DFT results

Calculations on monoclinic SrCaYInTe4 (P2/m) with DFT-r2SCAN yield a magnetic moment per atom of 0.0 μB per atom.